Crystal & Symmetry & Case & Method & Calculated E$_{g}$ [eV] \\
\hline
SrCuBr4 & I4/mcm & - & PBEsol+SOC & 0.00 \\
Fe$_{2}$Pd$_{3}$Cu & P4/mmm, no. 123 & with the lattice vectors of Fe$_{2}$Pd$_{3}$Au & HSE06 & 0.00 \\